First-principles data

r2SCAN+rVV10 predicts that Mn₆Ge₂P [#189] has a near-Fermi-level density of states (DOS, window half-width ≈ 0.2 eV) of 0.270 states/eV per atom, a degree of spin polarisation around EF of -31.81 % and a maximum spin magnetic moment on a single atom of 3.377 μ_B.
rVV10 gives a (0001) film of Ba2NiF6 (about 9 Å thick (on the ordered crystal's own axes), with Pb for the outermost Ba) a maximum spin magnetic moment on a single atom of 1.652 μ_B.
rev-vdW-DF2 gives Cu₂VSe₂S₂ [#35] a near-Fermi-level density of states (DOS, window half-width ≈ 0.4 eV) of 0.661 states/eV per atom and an excess enthalpy over a mechanical mixture of P4̄2m Cu₂VS₄ and P4̄2m Cu₂VSe₄ of -3.774 meV per atom.
PET-MAD-S 1.6 (machine-learned potential) predicts that a neutral V_Ti center in TiMoS₂Se₂ [#156] (24-atom supercell, elemental reference states) (remark: doubtful: it includes the strain energy of another functional's geometry) has a formation enthalpy of 4.85 eV.
HSE predicts that the (100) surface plane of KAuCl₂ [#12] (16.3-Å-thick slab) has a conduction band minimum below the vacuum level of 2.29 eV.
HSE gives the (100) surface plane of NbNiAs [#62] (6.2-Å-thick slab) a calculated band gap of 0.00 eV.
LDA gives the (101) surface plane of Sc₆C₂Bi₃ [#139] (4.3-Å-thick slab) a near-Fermi-level density of states (DOS, window half-width ≈ 0.2 eV) of 0.963 states/eV per atom.
PET-OMat-S (machine-learned potential) gives a Sn_Sb center (8-fold site) in SrMnSb₂ [#129] (1/16 substitution) (remark: not the ground state) a substitution energy of 0.38 eV.